Simulation summary

With r2SCAN50, we obtain for S substituting for Te (next to 3 Ge and 3 Sb) in GeSb2Se2Te2 (space group Cm) (1 in 12) a calculated widest gap in the density of states around EF of 1.545 eV and a calculated occupied-unoccupied gap of 1.545 eV.